DFT results

[r²SCAN+rVV10] α-cristobalite SiO2(101) with 4.9 single silanols per nm², band of the bend of OH bonded to Hf and Si (one mode per cell) at the reacting site before the step O-HfCl3* + O → O-HfOCl2* + Cl (earlier: HfCl4 binds at O-H and loses Cl as HCl), 1.6 nm² cell (remark: not checked against measurements): infrared intensity (per cell, field normal to the surface) = 140 km/mol